Within a collision-limit estimate on ωB97M(2)//PBE0-D3(BJ), the gas-phase reaction WOF4 → WF4 + O (remark: not checked against measurements) is found to have a log10 of the upper-bound first-order rate constant (s⁻¹) in the high-pressure limit at 200 °C of -58.9, a log10 of the upper-bound first-order rate constant (s⁻¹) in the high-pressure limit at 300 °C of -45.5 and a log10 of the upper-bound first-order rate constant (s⁻¹) in the high-pressure limit at 400 °C of -36.1.
C on O's site in monoclinic HfO2 [P21/c] (on the O site with 4 Hf neighbours at a mean 2.20 Å, net spin 1 μB at charge -1 and 0 μB at charge -2) was studied in DFT-HSE06 (remark: one charge is never the lowest (negative U); the host also self-traps holes; such barriers missed their lab check, and real ones can be far lower), where its E_b (Marcus), hole capture, q = -2 equals 1.04 eV.
the breaking of the germanium-germanium bond in GeH2(GeH3)-GeH3 (a molecular model of germanium) by liquid water (3 further explicit waters, in pure water, direct path with no adduct) was studied in r2SCAN-D4/SMD//B3LYP-D4 (remark: this method missed its lab check; the change with temperature is unreliable; rough, as its top isn't a saddle; ωB97M-V's barriers for Ge and SiGe are far above those from measured etch rates), where its log10 of the Eyring rate constant per bond (s⁻¹) in pure water at 80 °C equals -13.5 and its log10 of the Eyring rate constant per bond (s⁻¹) in pure water at 160 °C equals -9.9.
Within HSE06 on r2SCAN geometries, an O atom (bonded to 1 In and 2 Ga; 3.30 Å from the defect) at interstitial H (charge -1; as a hydroxyl; nearest metals Ga at 2.5 Å, Zn at 2.5 Å, Ga at 2.9 Å, Zn at 2.9 Å and Zn at 3.2 Å) in amorphous InGaZnO4 with a low mass density of 4.75 g cm⁻³ (remark: such values missed their lab check; a learned potential made the glass; metals trap two of the electrons, and in HSE06 such forms are almost never as stable as charge +1; includes a lasting rearrangement of the glass) is found to have a ¹⁷O QCC (C_Q) of 6.43 MHz.
the gas-phase dissociative ionization e⁻ + YI2 → YI⁺ + I + 2 e⁻ was studied in B2GP-PLYP-D3(BJ)//ωB97X-D3(BJ) (remark: not checked against measurements; includes a large, rough spin-orbit shift), where its thermodynamic energy threshold E_thr at 0 K equals 10.07 eV.
orthorhombic Pca2_1 ZrO2 with La and Al on 6.25% and 6.25% of the cation sites and compensating V_O on 3.12% of the O sites (stress-free, one quasi-random Zr28La2Al2O62 cell) was studied in DFT-HSE06 (remark: not checked against measurements; the polar phase is strongly distorted), where its unit-cell edge length a equals 5.281 Å, its b equals 5.095 Å and its cell parameter c equals 5.120 Å.
Within r2SCAN+rVV10, an S atom (bonded to H and C, and to Cu of the surface) of intact adsorbed PhSH on clean Cu(111) surface (coverage 1.14 per nm²) is found to have a S–H bond length of 1.35 Å, a S–C bond length of 1.78 Å, a S–Cu bond length to the surface of 2.37 Å and a z coordinate relative to the highest non-hydrogen atom of the slab without adsorbate of 2.5 Å.
Within B2GP-PLYP-D3(BJ)//ωB97X-D3(BJ), gaseous RuOBr2 (name: dibromooxoruthenium) (remark: a ground state's spin is unsure) is found to have a relative electronic energy of the triplet (singlet = 0) of 0.24 eV.
The etch step (*Si)2(*SiH)GeH + F2(g) → (*Si)(*SiH)GeHF + *SiF (F2 breaking the Ge-Si back bond; Ge in place of the reacting Si atom) on silicon (100)-(2×1) with a single hydrogen on each dimer atom (1.18 nm² cell) was studied in ωB97M-V//r2SCAN+rVV10 (remark: not checked against measurements), where its reaction energy from the separated reactants to the product equals -6.11 eV.
The reaction [C2H3O2]* + Mo(NMe2)4 → NMe2* + [C2H3O2]Mo(NMe2)3 (Mo(NMe2)4 = tetrakis(dimethylamido)molybdenum) at a full inhibitor layer of acetic acid (bound by AcOH + NH2* → C2H3O2* + NH3; 4.3 per nm²), less one molecule per cell, on a-Si3N4 with 4.3 NH2/nm² and 4.3 NH/nm² (1.16 nm² cell, gas at 10 Pa) was studied in transition-state theory on rev-vdW-DF2//r2SCAN+rVV10 (remark: not checked against measurements; an unconfirmed saddle; its edge-sharing tetrahedra may be unusually reactive; one patch of a glass that a learned potential made; the slab has a lower form; with estimated vibrations), where its log₁₀ of the net reaction rate per surface site (s⁻¹) at 150 °C, side reactions ignored equals -25.9, its log₁₀ of the net reaction rate per surface site (s⁻¹) at 250 °C, side reactions ignored equals -21.9 and its log₁₀ of the net reaction rate per surface site (s⁻¹) at 350 °C, side reactions ignored equals -19.1.
Within CCSD(T)//ωB97X-D3(BJ), the gas-phase dissociative ionization e⁻ + SiMe2(tBu) → SiMe(tBu)⁺ + CH3 + 2 e⁻ (remark: not checked against measurements) is found to have a thermodynamic energy threshold E_thr at 0 K of 10.22 eV.
A Ge atom (bonded to 3 O at 1.72 to 1.95 Å and 1 Ge at 2.44 Å; 0.0 Å from the defect's centre; 0.2 Å into the amorphous GeO2 from the interface) at a Ge dangling bond (backed by two O and one Ge) (charge +1; 0.2 Å into the amorphous GeO2 from the interface) in a stack of GeO2 film on the Ge(001) substrate in model 2 was studied in r2SCAN ΔSCF on HSE06 geometries (remark: atoms' shifts narrowly missed their lab check; one small model of the interface), where its Ge 2p binding energy shift with respect to the same atom without the defect equals 0.98 eV.
gaseous MoSF (name: fluorosulfidomolybdenum) was studied in binary-encounter-Bethe (BEB) theory on Hartree-Fock orbitals with an ωB97M-V threshold (remark: not checked against measurements; Hartree-Fock's electronic state may differ from DFT's), where its Maxwell-averaged electron ionisation rate coefficient ⟨σv⟩ at T_e = 2 eV equals 3.1e-16 m³/s, its Maxwell-averaged electron ionisation rate coefficient ⟨σv⟩ at T_e = 3 eV equals 2.3e-15 m³/s, its Maxwell-averaged electron ionisation rate coefficient ⟨σv⟩ at T_e = 5 eV equals 1.4e-14 m³/s and its Maxwell-averaged electron ionisation rate coefficient ⟨σv⟩ at T_e = 10 eV equals 6.6e-14 m³/s.
Within DD-PBE0, a single F-for-O substitution in an amorphous oxide with cation composition In:Ga:Zn = 4:2:3 (at an O site originally bonded to In at 2.07 Å, In at 2.10 Å, In at 2.17 Å) (remark: a learned potential made the glass; not checked against measurements; one site in one model) is found to have an energy of the oxygen vacancy filling reaction with half a molecule of F2 (defect charge 0 unfilled and +1 filled, Fermi level at the conduction band minimum, negative if favoured) of -3.94 eV and an energy of the oxygen vacancy filling reaction with half a molecule of F2 (defect charge +2 unfilled and +1 filled, Fermi level at the conduction band minimum, negative if favoured) of -4.48 eV.
the gas-phase EI fragmentation LaOBr + e⁻ → [LaBr]⁺ + O + 2e⁻ was studied in CCSD(T)//ωB97X-D3(BJ) (remark: not checked against measurements), where its thermodynamic energy threshold E_thr at 0 K equals 13.52 eV.
The reaction [C7H17NO2Si]H* + MoCl5 → [C7H17NO2Si]MoCl4* + HCl at a full inhibitor layer of (3-aminopropyl)triethoxysilane (bound by APTES + H* → SiC7H18NO2* + C2H6O; 1.4 per nm²) on amorphous SiO2 surface with an OH density of 4.1 nm⁻² (1.45 nm² cell, gas at 10 Pa) was studied in transition-state theory on r2SCAN+rVV10 (remark: not checked against measurements; an unconfirmed saddle; one patch of a glass that a learned potential made; the slab has a lower form; with estimated vibrations), where its Arrhenius activation energy of the surface reaction starting from the adsorbed state at 400 °C equals 0.32 eV, its log10 of the first-order pre-exponential factor for reaction of the adsorbed species in s⁻¹ at 400 °C equals 12.8, its log10 of the surface reaction rate constant relative to the adsorbed state, k in s⁻¹, T = 400 °C equals 10.4, its log10(k_−1/s⁻¹) for the reverse step at 400 °C equals 9.3 and its log10 of the reaction probability per impingement at T = 400 °C equals -2.4.
Within r2SCAN+rVV10, a Cl atom (bonded to Hf, and to Ti of the surface; one of 3 alike) of intact adsorbed HfCl4 on bare C54-TiSi2(001) (coverage 0.64 per nm²) (remark: the thin slab distorts; the surface is metastable, as it has a lower form; partly dissociated, with a bond stretched by over 18%) is found to have a Cl–Hf bond length of 2.49 Å, a Cl–Ti bond length to the surface of 2.44 Å and a z coordinate relative to the highest non-hydrogen atom of the slab without adsorbate of 2.4 Å.
gaseous TiCl(OH)⁺ (doublet, cation of: chloro(hydroxo)titanium) was studied in ωB97X-D3(BJ), where its R_Ti–Cl equals 2.151 Å, its R_Ti–O equals 1.727 Å and its Cl-Ti-O bond angle equals 133 deg.
An O atom (bonded to 4 In; 3.32 Å from the defect) at interstitial H (charge +1; as a hydroxyl; nearest metals In at 2.6 Å, In at 2.7 Å, In at 2.8 Å, In at 2.9 Å and In at 3.1 Å) in In2O3 (amorphous) was studied in DFT-r2SCAN (remark: such values missed their lab check; a learned potential made the glass), where its ¹⁷O QCC (C_Q) equals -2.34 MHz and its EFG asymmetry parameter η equals 0.31.
Within ωB97M-V//ωB97X-D3(BJ), Cl atom elimination upon electron attachment to isolated MoO2Cl2(OH2) yielding MoO2Cl(OH2)⁻ as fragments held weakly together (remark: not checked against measurements; a ground state's spin is unsure) is found to have a thermodynamic energy threshold E_thr at 0 K of 1.42 eV.
*AlF3 → *AlF2 + *F over Mo(110) was studied in rev-vdW-DF2, where its d_TS(Al-F), breaking bond equals 3.16 Å, its magnitude of the TS imaginary frequency with the slab atoms held fixed equals 21 cm^-1, its q_Bader(ads) at the TS equals -0.73 e and its ZPE difference between transition state and initial state equals -0.03 eV.
an adlayer of acac on Al/Ni-terminated NiAl(110) (0.94 nm² cell, acac: acetylacetonate) was studied in RPBE//rev-vdW-DF2 (remark: not checked against measurements), where its average formation energy per adsorbate at a coverage of 1.1 nm⁻², relative to gas-phase CH4, H2O and H2 equals 5.82 eV, its average formation energy per adsorbate at a coverage of 2.1 nm⁻², relative to gas-phase CH4, H2O and H2 equals 5.94 eV, its average formation energy per adsorbate at a coverage of 3.2 nm⁻², relative to gas-phase CH4, H2O and H2 equals 6.37 eV and its average formation energy per adsorbate at a coverage of 4.3 nm⁻², relative to gas-phase CH4, H2O and H2 equals 7.27 eV.
Within optB88-vdW//rev-vdW-DF2, *Al(CH3)ClF → *AlClF + *CH3 on the Al-terminated (110) facet of Al3Ti (remark: this method puts whole depositions too far uphill) is found to have a ΔE_rxn (species adsorbed separately) of 0.44 eV.
A Cl atom (bonded to Nb, and to Ru of the surface; one of 4 alike) of intact adsorbed NbCl5 on clean RuAl(110) (coverage 1.00 per nm²) was studied in r2SCAN+rVV10 (remark: at best metastable, as a reacted form is lower), where its Cl–Nb bond length equals 2.44 Å, its Cl–Ru bond length to the surface equals 2.39 Å and its z coordinate relative to the highest non-hydrogen atom of the slab without adsorbate equals 2.5 Å.